At the PBE level, a slab cut parallel to the (001) plane of BaSi (~10 Å thick, outermost Ba replaced by Sr) shows a vacuum work function of 3.0 eV.
At the PBEsol level, WTiNb2O8 (Pm) shows a formation energy per atom of -2.6 eV atom⁻¹.
At the LDA level, the (001) surface of Fe2Si (I4/mmm) (4.4-Å-thick slab) shows a vacuum work function of 4.5 eV.
According to PBE, the (110) surface of AgTi2 (I4/mmm) (8.1-Å-thick slab) has a N(E) within ~0.2 eV of EF of 1.428 states/eV per atom.
According to PBE+D4, a neutral Bi vacancy in Bi2Te3 (R-3m) (35-atom cell) (remark: doubtful: the moment doesn't fit the electron count, so bands are partly filled on this k-mesh) has a total magnetic moment per cell of 0.622 Bohr magnetons and a maximum site-projected spin moment of 0.057 Bohr magnetons.
At the optB86b-vdW level, TaTi3O8 (Pmmm) shows a N(E) within ~0.4 eV of EF of 0.515 states/eV per atom.
According to PBE, Zn_Cu in CuNa3O2 (R-3c) (site fraction 1/4) has a lattice parameter along the a axis of 6.887 Å, a unit-cell parameter c of 13.81 Å, a mean dopant–neighbour distance over the 2 closest atoms of 1.826 Å and a relative change in volume per atom of 3.752 %.
According to PBE, AlAu2Ga3 (Pn-3m) has a bulk modulus of 74 GPa.
According to TPSS, Cl2H4MnO2 (C2/m) has a maximum site-projected spin moment of 4.484 Bohr magnetons.
At the LDA level, Pt3Th (P63/mmc) (remark: doubtful: it includes the strain energy of another functional's geometry) shows a formation energy per atom of -1.1 eV atom⁻¹.
At the PBEsol level, the (10-11) surface of Fe2O3 (R-3c) (7.8-Å-thick slab) shows a magnetic moment per atom of 0.8 μ_B/atom.
According to PBE, Sn_In in InSb (I-4m2) (biaxial ε∥ = +1% on (001), 6.25% Sn) has a computed energy of the lowest unoccupied state relative to the highest occupied state of 0.000 eV.